Calculations on a (110) film of CaMgY2 (about 8 Å thick (on the ordered crystal's own axes), with Ba for the outermost Ca) with EV93 yield a N(E) within ~0.2 eV of EF of 1.689 states/eV per atom.

With HISS, we obtain for the Sn3Se4(001) surface (space group C2/m, monoclinic) (12.4 Å thick) a VBM depth below vacuum of 5.38 eV.

With DFT-LDA, we obtain for a V_{Se} (q = 0) center in As3Se2 (space group R-3m, rhombohedral) (supercell size: 35 atoms, chemical potential limit: As-rich) (remark: doubtful: it includes the strain energy of another functional's geometry) a defect formation energy of 0.24 eV.

With DFT (PBEsol), we obtain for the Ga4N3P(11-20) surface (space group R3m, rhombohedral) (8.3 Å thick) an electron affinity of 4.42 eV.

Calculations on the FeSc4Te(010) surface (space group C2/c, monoclinic) (12.1 Å thick) with DFT (PBEsol) yield an E_surf of 0.79 J m⁻².

With r2SCAN-L, we obtain for a Sb_{W} center (site 1 of 2) in W3NbSe8 (space group Imm2, orthorhombic) (sublattice concentration 1/6) a N(E) within ~0.4 eV of EF of 0.229 states/eV per atom.

Calculations on the AlTi5Sb2(101) surface (space group I4/mcm, tetragonal) (4.6 Å thick) with HSE06 hybrid DFT yield a work function of 3.98 eV.

With HISS, we obtain for the Al4PAsSb2(11-20) surface (space group P3m1, trigonal) (10.3 Å thick) an electron affinity of 3.71 eV.